Relaxed structures from a DFT study of these cases, among others:
- the reaction O(surface) + H2S(g) → S(surface) + H2O(g) on initially bare monoclinic WO3(001), after replacing 0.9 O per nm² by S
- the reaction O(surface) + 1/2 S2(g) → S(surface) + 1/2 O2(g) on initially bare monoclinic WO3(001), after replacing 0.9 O per nm² by S
- the reaction O(surface) + H2S(g) → S(surface) + H2O(g) on initially bare monoclinic WO3(001), after replacing 1.8 O per nm² by S
- the reaction O(surface) + 1/2 S2(g) → S(surface) + 1/2 O2(g) on initially bare monoclinic WO3(001), after replacing 1.8 O per nm² by S
- the reaction O(surface) + H2S(g) → S(surface) + H2O(g) on initially bare monoclinic WO3(001), after replacing 2.8 O per nm² by S
- the reaction O(surface) + 1/2 S2(g) → S(surface) + 1/2 O2(g) on initially bare monoclinic WO3(001), after replacing 2.8 O per nm² by S
- the reaction O(surface) + H2S(g) → S(surface) + H2O(g) on initially bare monoclinic WO3(001), after replacing 3.7 O per nm² by S
- the reaction O(surface) + 1/2 S2(g) → S(surface) + 1/2 O2(g) on initially bare monoclinic WO3(001), after replacing 3.7 O per nm² by S

They can include metastable forms and reference structures, such as a clean host or a free molecule. Learned potentials proposed many of the starting structures, and made any amorphous part.

The surface at one coverage (O95SW32), relaxed in r2SCAN+rVV10 with the first 64 atoms held:
128
Lattice="10.4162 0 0 -0.0416 10.4161 0 0 0 35" pbc="T T F"
O 4.424 1.112 2
O 9.318 1.441 2.007
O 9.612 6.32 2
O 4.089 6.649 2.007
W 4.149 1.048 3.661
W 9.277 1.123 3.662
O 8.126 4.812 3.746
O 2.88 4.854 3.699
W 4.048 6.331 3.662
W 9.336 6.256 3.661
O 2.897 10.02 3.746
O 8.067 10.062 3.699
O 2.665 2.281 3.782
O 5.561 5.127 3.781
O 7.852 7.489 3.782
O 0.332 10.335 3.781
O 7.856 2.3 4.171
O 0.109 2.528 4.24
O 5.28 2.561 4.194
O 0.368 5.108 4.168
O 2.628 7.508 4.171
O 5.297 7.737 4.24
O 0.051 7.769 4.194
O 5.555 10.316 4.168
W 1.564 3.659 4.407
W 6.673 3.763 4.408
W 6.751 8.867 4.407
W 1.444 8.971 4.408
O 9.296 0.739 5.964
O 3.805 1.02 5.976
O 4.067 5.947 5.964
O 8.992 6.228 5.976
O 1.916 3.687 6.095
O 6.723 4.072 6.104
O 7.103 8.895 6.095
O 1.494 9.28 6.104
W 4.215 0.994 7.665
W 9.344 1.102 7.664
O 0.459 2.131 7.727
O 5.624 2.179 7.667
O 8.207 2.538 7.728
O 0.05 4.708 7.725
W 9.402 6.202 7.665
W 4.115 6.31 7.664
O 5.646 7.339 7.727
O 0.395 7.387 7.667
O 2.979 7.746 7.728
O 5.237 9.916 7.725
O 3.039 2.491 8.233
O 5.211 4.751 8.222
O 2.626 5.152 8.223
O 8.226 7.699 8.233
O -0.018 9.959 8.222
O 7.813 10.36 8.223
W 1.601 3.622 8.293
W 6.707 3.693 8.293
O 7.883 5.107 8.284
W 6.788 8.83 8.293
W 1.478 8.902 8.293
O 2.654 10.315 8.284
O 4.554 1.029 9.857
O 9.432 1.367 9.868
O 9.741 6.237 9.857
O 4.203 6.575 9.868
O 6.736 3.253 9.977
O 1.204 3.588 9.988
O 1.507 8.46 9.976
O 6.391 8.797 9.988
W 9.463 0.917 11.549
W 4.151 0.984 11.55
W 4.232 6.126 11.549
W 9.338 6.194 11.55
O 2.727 2.135 11.619
O 3.063 4.719 11.555
O 8.32 4.673 11.607
O 5.742 5.085 11.624
O 7.914 7.345 11.618
O 3.092 9.88 11.607
O 8.249 9.928 11.556
O 0.513 10.291 11.622
O 7.973 2.088 12.114
O 5.297 2.49 12.131
O 0.486 5.125 12.115
O 2.745 7.294 12.114
O 0.068 7.696 12.133
O 5.674 10.335 12.115
O 0.135 2.439 12.186
W 6.819 3.511 12.18
W 1.537 3.619 12.184
O 5.322 7.648 12.186
W 1.591 8.718 12.183
W 6.723 8.828 12.183
O 9.449 0.535 13.734
O 3.833 0.918 13.745
O 4.219 5.744 13.734
O 9.018 6.124 13.741
O 1.947 3.606 13.875
O 6.886 3.884 13.88
O 7.132 8.817 13.875
O 1.659 9.095 13.876
W 9.514 0.842 15.431
W 4.189 0.969 15.433
W 4.28 6.056 15.43
W 9.381 6.182 15.427
O 5.636 2.092 15.578
O 0.411 7.305 15.568
O 0.466 2.058 15.654
O 8.308 2.3 15.662
O 0.159 4.724 15.693
O 5.65 7.271 15.65
O 3.068 7.508 15.664
O 5.342 9.93 15.702
O 5.386 4.694 16.049
O 0.163 9.892 16.037
O 3.075 2.32 16.065
O 2.826 5.007 16.122
O 8.267 7.535 16.056
O 2.833 10.159 16.147
O 8.014 10.216 16.122
W 6.915 3.494 16.166
W 1.602 3.583 16.187
O 8.073 4.963 16.157
W 1.683 8.691 16.201
W 6.791 8.79 16.187
O 6.848 3.16 17.819
O 1.33 3.503 17.85
O 6.524 8.704 17.85
S 1.601 8.275 18.275

The surface at one coverage (O94S2W32), relaxed in r2SCAN+rVV10 with the first 64 atoms held:
128
Lattice="10.4162 0 0 -0.0416 10.4161 0 0 0 35" pbc="T T F"
O 4.424 1.112 2
O 9.318 1.441 2.007
O 9.612 6.32 2
O 4.089 6.649 2.007
W 4.149 1.048 3.661
W 9.277 1.123 3.662
O 8.126 4.812 3.746
O 2.88 4.854 3.699
W 4.048 6.331 3.662
W 9.336 6.256 3.661
O 2.897 10.02 3.746
O 8.067 10.062 3.699
O 2.665 2.281 3.782
O 5.561 5.127 3.781
O 7.852 7.489 3.782
O 0.332 10.335 3.781
O 7.856 2.3 4.171
O 0.109 2.528 4.24
O 5.28 2.561 4.194
O 0.368 5.108 4.168
O 2.628 7.508 4.171
O 5.297 7.737 4.24
O 0.051 7.769 4.194
O 5.555 10.316 4.168
W 1.564 3.659 4.407
W 6.673 3.763 4.408
W 6.751 8.867 4.407
W 1.444 8.971 4.408
O 9.296 0.739 5.964
O 3.805 1.02 5.976
O 4.067 5.947 5.964
O 8.992 6.228 5.976
O 1.916 3.687 6.095
O 6.723 4.072 6.104
O 7.103 8.895 6.095
O 1.494 9.28 6.104
W 4.215 0.994 7.665
W 9.344 1.102 7.664
O 0.459 2.131 7.727
O 5.624 2.179 7.667
O 8.207 2.538 7.728
O 0.05 4.708 7.725
W 9.402 6.202 7.665
W 4.115 6.31 7.664
O 5.646 7.339 7.727
O 0.395 7.387 7.667
O 2.979 7.746 7.728
O 5.237 9.916 7.725
O 3.039 2.491 8.233
O 5.211 4.751 8.222
O 2.626 5.152 8.223
O 8.226 7.699 8.233
O -0.018 9.959 8.222
O 7.813 10.36 8.223
W 1.601 3.622 8.293
W 6.707 3.693 8.293
O 7.883 5.107 8.284
W 6.788 8.83 8.293
W 1.478 8.902 8.293
O 2.654 10.315 8.284
O 4.554 1.029 9.857
O 9.432 1.367 9.868
O 9.741 6.237 9.857
O 4.203 6.575 9.868
O 6.736 3.25 9.976
O 1.205 3.588 9.989
O 1.507 8.458 9.976
O 6.392 8.796 9.989
W 9.464 0.916 11.549
W 4.151 0.985 11.55
W 4.235 6.124 11.549
W 9.338 6.193 11.55
O 2.727 2.136 11.62
O 3.062 4.719 11.558
O 8.322 4.672 11.604
O 5.742 5.083 11.62
O 7.915 7.345 11.62
O 3.093 9.88 11.603
O 8.25 9.927 11.558
O 0.513 10.29 11.619
O 7.976 2.086 12.116
O 5.298 2.487 12.135
O 0.486 5.125 12.116
O 2.747 7.294 12.116
O 0.069 7.695 12.135
O 5.673 10.333 12.116
O 0.136 2.438 12.187
W 6.821 3.509 12.181
W 1.536 3.619 12.186
O 5.323 7.646 12.187
W 1.592 8.717 12.181
W 6.724 8.827 12.186
O 9.453 0.53 13.732
O 3.827 0.912 13.742
O 4.224 5.739 13.732
O 9.014 6.12 13.742
O 1.943 3.606 13.88
O 6.891 3.891 13.874
O 7.13 8.814 13.88
O 1.663 9.099 13.874
W 9.512 0.841 15.428
W 4.194 0.978 15.427
W 4.283 6.05 15.428
W 9.382 6.186 15.427
O 5.633 2.106 15.546
O 0.405 7.314 15.546
O 8.292 2.291 15.644
O 3.063 7.5 15.644
O 0.456 2.068 15.664
O 0.167 4.736 15.712
O 5.643 7.276 15.664
O 5.354 9.944 15.712
O 5.403 4.692 16.03
O 0.175 9.9 16.03
O 3.072 2.314 16.068
O 8.076 4.943 16.145
O 2.839 4.998 16.13
O 8.259 7.522 16.068
O 2.847 10.151 16.145
O 8.027 10.206 16.13
W 6.919 3.486 16.186
W 1.601 3.583 16.194
W 1.69 8.694 16.186
W 6.788 8.791 16.194
O 1.337 3.502 17.858
O 6.525 8.71 17.858
S 6.828 3.052 18.258
S 1.599 8.26 18.258

The surface at one coverage (O93S3W32), relaxed in r2SCAN+rVV10 with the first 64 atoms held:
128
Lattice="10.4162 0 0 -0.0416 10.4161 0 0 0 35" pbc="T T F"
O 4.424 1.112 2
O 9.318 1.441 2.007
O 9.612 6.32 2
O 4.089 6.649 2.007
W 4.149 1.048 3.661
W 9.277 1.123 3.662
O 8.126 4.812 3.746
O 2.88 4.854 3.699
W 4.048 6.331 3.662
W 9.336 6.256 3.661
O 2.897 10.02 3.746
O 8.067 10.062 3.699
O 2.665 2.281 3.782
O 5.561 5.127 3.781
O 7.852 7.489 3.782
O 0.332 10.335 3.781
O 7.856 2.3 4.171
O 0.109 2.528 4.24
O 5.28 2.561 4.194
O 0.368 5.108 4.168
O 2.628 7.508 4.171
O 5.297 7.737 4.24
O 0.051 7.769 4.194
O 5.555 10.316 4.168
W 1.564 3.659 4.407
W 6.673 3.763 4.408
W 6.751 8.867 4.407
W 1.444 8.971 4.408
O 9.296 0.739 5.964
O 3.805 1.02 5.976
O 4.067 5.947 5.964
O 8.992 6.228 5.976
O 1.916 3.687 6.095
O 6.723 4.072 6.104
O 7.103 8.895 6.095
O 1.494 9.28 6.104
W 4.215 0.994 7.665
W 9.344 1.102 7.664
O 0.459 2.131 7.727
O 5.624 2.179 7.667
O 8.207 2.538 7.728
O 0.05 4.708 7.725
W 9.402 6.202 7.665
W 4.115 6.31 7.664
O 5.646 7.339 7.727
O 0.395 7.387 7.667
O 2.979 7.746 7.728
O 5.237 9.916 7.725
O 3.039 2.491 8.233
O 5.211 4.751 8.222
O 2.626 5.152 8.223
O 8.226 7.699 8.233
O -0.018 9.959 8.222
O 7.813 10.36 8.223
W 1.601 3.622 8.293
W 6.707 3.693 8.293
O 7.883 5.107 8.284
W 6.788 8.83 8.293
W 1.478 8.902 8.293
O 2.654 10.315 8.284
O 4.554 1.029 9.857
O 9.432 1.367 9.868
O 9.741 6.237 9.857
O 4.203 6.575 9.868
O 6.735 3.25 9.976
O 1.202 3.587 9.987
O 1.506 8.458 9.976
O 6.39 8.795 9.988
W 9.461 0.916 11.549
W 4.148 0.982 11.549
W 4.231 6.123 11.549
W 9.337 6.19 11.549
O 2.728 2.136 11.617
O 3.059 4.721 11.553
O 8.318 4.672 11.601
O 5.739 5.081 11.622
O 7.916 7.346 11.619
O 3.09 9.88 11.601
O 8.246 9.929 11.553
O 0.511 10.289 11.621
O 7.975 2.088 12.118
O 5.298 2.485 12.138
O 0.483 5.124 12.118
O 2.747 7.296 12.118
O 0.069 7.693 12.138
O 5.671 10.331 12.117
O 0.136 2.435 12.192
W 6.817 3.509 12.183
W 1.535 3.618 12.187
O 5.324 7.645 12.189
W 1.589 8.716 12.183
W 6.723 8.826 12.185
O 9.444 0.523 13.73
O 3.821 0.907 13.741
O 4.218 5.736 13.734
O 9.008 6.115 13.742
O 1.954 3.608 13.874
O 6.888 3.892 13.877
O 7.135 8.816 13.878
O 1.661 9.099 13.877
W 9.511 0.854 15.422
W 4.188 0.977 15.425
W 4.277 6.057 15.428
W 9.381 6.18 15.425
O 0.448 2.084 15.628
O 5.614 2.122 15.551
O 8.273 2.281 15.642
O 0.39 7.326 15.551
O 5.63 7.287 15.645
O 3.043 7.485 15.649
O 0.178 4.735 15.688
O 5.363 9.954 15.697
O 5.406 4.706 16.044
O 0.181 9.918 16.041
O 3.045 2.304 16.054
O 2.837 4.978 16.125
O 8.244 7.507 16.066
O 8.036 10.197 16.135
W 6.909 3.49 16.191
W 1.595 3.584 16.217
O 8.088 4.93 16.154
W 1.678 8.7 16.193
W 6.792 8.794 16.186
O 2.856 10.14 16.154
O 6.512 8.708 17.849
S 6.823 3.046 18.263
S 1.237 3.471 18.302
S 1.59 8.259 18.265

The surface at one coverage (O92S4W32), relaxed in r2SCAN+rVV10 with the first 64 atoms held:
128
Lattice="10.4162 0 0 -0.0416 10.4161 0 0 0 35" pbc="T T F"
O 4.424 1.112 2
O 9.318 1.441 2.007
O 9.612 6.32 2
O 4.089 6.649 2.007
W 4.149 1.048 3.661
W 9.277 1.123 3.662
O 8.126 4.812 3.746
O 2.88 4.854 3.699
W 4.048 6.331 3.662
W 9.336 6.256 3.661
O 2.897 10.02 3.746
O 8.067 10.062 3.699
O 2.665 2.281 3.782
O 5.561 5.127 3.781
O 7.852 7.489 3.782
O 0.332 10.335 3.781
O 7.856 2.3 4.171
O 0.109 2.528 4.24
O 5.28 2.561 4.194
O 0.368 5.108 4.168
O 2.628 7.508 4.171
O 5.297 7.737 4.24
O 0.051 7.769 4.194
O 5.555 10.316 4.168
W 1.564 3.659 4.407
W 6.673 3.763 4.408
W 6.751 8.867 4.407
W 1.444 8.971 4.408
O 9.296 0.739 5.964
O 3.805 1.02 5.976
O 4.067 5.947 5.964
O 8.992 6.228 5.976
O 1.916 3.687 6.095
O 6.723 4.072 6.104
O 7.103 8.895 6.095
O 1.494 9.28 6.104
W 4.215 0.994 7.665
W 9.344 1.102 7.664
O 0.459 2.131 7.727
O 5.624 2.179 7.667
O 8.207 2.538 7.728
O 0.05 4.708 7.725
W 9.402 6.202 7.665
W 4.115 6.31 7.664
O 5.646 7.339 7.727
O 0.395 7.387 7.667
O 2.979 7.746 7.728
O 5.237 9.916 7.725
O 3.039 2.491 8.233
O 5.211 4.751 8.222
O 2.626 5.152 8.223
O 8.226 7.699 8.233
O -0.018 9.959 8.222
O 7.813 10.36 8.223
W 1.601 3.622 8.293
W 6.707 3.693 8.293
O 7.883 5.107 8.284
W 6.788 8.83 8.293
W 1.478 8.902 8.293
O 2.654 10.315 8.284
O 4.554 1.029 9.857
O 9.432 1.367 9.868
O 9.741 6.237 9.857
O 4.203 6.575 9.868
O 6.733 3.251 9.976
O 1.2 3.586 9.987
O 1.504 8.459 9.976
O 6.387 8.794 9.987
W 9.457 0.915 11.548
W 4.147 0.981 11.548
O 3.056 4.722 11.547
W 4.229 6.123 11.548
W 9.334 6.189 11.548
O 8.243 9.93 11.547
O 2.728 2.137 11.615
O 8.315 4.672 11.601
O 5.737 5.08 11.626
O 7.916 7.346 11.615
O 3.086 9.88 11.601
O 0.508 10.288 11.626
O 7.975 2.089 12.117
O 5.297 2.484 12.14
O 0.48 5.122 12.118
O 2.746 7.297 12.117
O 0.068 7.692 12.14
O 5.668 10.33 12.118
O 0.136 2.433 12.194
W 6.815 3.509 12.186
W 1.534 3.617 12.185
O 5.323 7.641 12.194
W 1.586 8.717 12.186
W 6.721 8.825 12.185
O 9.434 0.52 13.731
O 3.814 0.905 13.74
O 4.205 5.728 13.731
O 9.002 6.113 13.74
O 1.959 3.61 13.871
O 6.888 3.89 13.881
O 7.146 8.818 13.871
O 1.659 9.098 13.881
W 9.507 0.859 15.421
W 4.187 0.97 15.423
W 4.278 6.067 15.421
W 9.374 6.178 15.423
O 0.432 2.098 15.601
O 5.597 2.134 15.561
O 0.368 7.343 15.561
O 5.619 7.306 15.601
O 8.254 2.268 15.656
O 0.185 4.748 15.668
O 3.025 7.476 15.656
O 5.373 9.956 15.668
O 3.027 2.292 16.049
O 8.214 7.5 16.049
O 5.414 4.726 16.051
O 2.845 4.97 16.128
O 0.185 9.934 16.051
O 8.032 10.178 16.128
W 6.9 3.494 16.199
W 1.598 3.587 16.203
O 8.097 4.92 16.164
W 1.671 8.702 16.199
W 6.785 8.796 16.203
O 2.868 10.128 16.164
S 6.808 3.053 18.272
S 1.215 3.468 18.286
S 1.579 8.261 18.272
S 6.402 8.676 18.286

The surface at one coverage (O90S6W32), relaxed in r2SCAN+rVV10 with the first 64 atoms held:
128
Lattice="10.4162 0 0 -0.0416 10.4161 0 0 0 35" pbc="T T F"
O 4.424 1.112 2
O 9.318 1.441 2.007
O 9.612 6.32 2
O 4.089 6.649 2.007
W 4.149 1.048 3.661
W 9.277 1.123 3.662
O 8.126 4.812 3.746
O 2.88 4.854 3.699
W 4.048 6.331 3.662
W 9.336 6.256 3.661
O 2.897 10.02 3.746
O 8.067 10.062 3.699
O 2.665 2.281 3.782
O 5.561 5.127 3.781
O 7.852 7.489 3.782
O 0.332 10.335 3.781
O 7.856 2.3 4.171
O 0.109 2.528 4.24
O 5.28 2.561 4.194
O 0.368 5.108 4.168
O 2.628 7.508 4.171
O 5.297 7.737 4.24
O 0.051 7.769 4.194
O 5.555 10.316 4.168
W 1.564 3.659 4.407
W 6.673 3.763 4.408
W 6.751 8.867 4.407
W 1.444 8.971 4.408
O 9.296 0.739 5.964
O 3.805 1.02 5.976
O 4.067 5.947 5.964
O 8.992 6.228 5.976
O 1.916 3.687 6.095
O 6.723 4.072 6.104
O 7.103 8.895 6.095
O 1.494 9.28 6.104
W 4.215 0.994 7.665
W 9.344 1.102 7.664
O 0.459 2.131 7.727
O 5.624 2.179 7.667
O 8.207 2.538 7.728
O 0.05 4.708 7.725
W 9.402 6.202 7.665
W 4.115 6.31 7.664
O 5.646 7.339 7.727
O 0.395 7.387 7.667
O 2.979 7.746 7.728
O 5.237 9.916 7.725
O 3.039 2.491 8.233
O 5.211 4.751 8.222
O 2.626 5.152 8.223
O 8.226 7.699 8.233
O -0.018 9.959 8.222
O 7.813 10.36 8.223
W 1.601 3.622 8.293
W 6.707 3.693 8.293
O 7.883 5.107 8.284
W 6.788 8.83 8.293
W 1.478 8.902 8.293
O 2.654 10.315 8.284
O 4.554 1.029 9.857
O 9.432 1.367 9.868
O 9.741 6.237 9.857
O 4.203 6.575 9.868
O 6.774 3.241 9.973
O 1.181 3.617 9.984
O 1.541 8.457 9.976
O 6.383 8.823 9.987
W 9.488 0.908 11.548
W 4.138 1.044 11.544
O 2.71 2.166 11.517
O 5.752 5.071 11.543
W 4.264 6.115 11.542
W 9.332 6.25 11.55
O 3.042 4.745 11.559
O 7.902 7.364 11.562
O 8.23 9.948 11.589
O 0.514 10.28 11.567
O 8.328 4.697 11.666
O 3.092 9.908 11.664
O 5.311 2.498 12.077
O 0.083 7.706 12.088
O 7.993 2.092 12.177
O 0.137 2.432 12.178
W 6.856 3.517 12.176
W 1.522 3.644 12.169
O 0.459 5.129 12.174
O 2.764 7.304 12.192
O 5.317 7.643 12.161
W 1.627 8.726 12.192
W 6.704 8.849 12.195
O 5.639 10.335 12.193
O 9.576 0.454 13.745
O 3.707 1.178 13.702
O 4.391 5.637 13.69
O 1.989 3.554 13.844
O 8.976 6.321 13.763
O 6.809 3.908 13.869
O 7.142 8.703 13.871
O 1.566 9.148 13.881
O 5.173 9.897 15.194
O 3.162 7.56 15.261
W 9.344 0.921 15.391
W 4.163 0.992 15.351
W 4.288 6.006 15.37
W 9.467 6.112 15.406
O 0.174 4.697 15.471
O 0.472 2.074 15.648
O 5.651 2.07 15.649
O 8.324 2.474 15.56
O 0.514 7.29 15.558
O 5.627 7.277 15.77
O 7.714 10.391 15.814
O 2.806 5.056 15.969
O 3.097 2.365 16.15
W 1.598 3.489 16.144
O 5.388 4.688 16.112
O 8.038 5.061 16.052
W 1.872 8.553 16.132
O 2.794 10.188 16.081
W 6.878 3.522 16.19
W 6.548 8.941 16.172
S 10.23 9.819 16.838
S 8.497 7.791 16.904
S 2.192 7.915 18.132
S 5.859 9.413 18.124
S 1.155 3.65 18.214
S 6.975 3.115 18.267
